When GaGeO3 in P-31m is calculated with GW (G0W0@r²SCAN), the computed energy band gap is 4.76 eV.
When KSrPuO4 in Cm is calculated with HSE, the computed energy band gap is 2.82 eV.
When MnP4 (C2/c) is measured, the band gap is 0.28 eV (monoclinic 8-layer (8L), single crystal, thermal gap, twice the resistivity activation energy, resistivity vs temperature). We ran HSE on 8-MnP4 and found that its computed energy band gap is 1.65 eV.
We ran HSE on Co2Ti3V(PO4)6 in P1 and found that its computed energy band gap is 1.48 eV.
We ran r²SCAN+rVV10 on C6H8CuIN2 in P21/c and found that its computed energy band gap is 0.89 eV.
We ran HSE on AgCdAlF6 in P-31c and found that its computed energy band gap is 4.07 eV.
We ran r²SCAN on HfNi3Pt4 in I4/mmm and found that its computed energy band gap is 0.00 eV.
We ran r²SCAN on NbWMo3 in C2/m and found that its computed energy band gap is 0.00 eV.